* amorphous InGaZnO<sub>4</sub> quenched at 270 K/ps, O atom (of those within 4 Å) whose 1s level changes most at an O vacancy holding one H (charge +1): LAK ΔSCF on r²SCAN geometries (remark: not checked against measurements; a learned potential made the glass; some sites include a lasting rearrangement of the glass) 1σ spread of the O 1s core-level binding-energy shift over 24 sites 0.42 eV